With r2SCAN+D3(BJ), we obtain for cubic Ba2AlTaO6 (barium aluminum tantalate) (#225) (initial space group C2/m) a shear modulus (Hill average) of 109.4 GPa, a Young's modulus (Hill average) of 273.4 GPa, an elastic constant C11 of 280.1 GPa, an elastic constant C12 of 133.2 GPa and an elastic constant C44 of 142.9 GPa.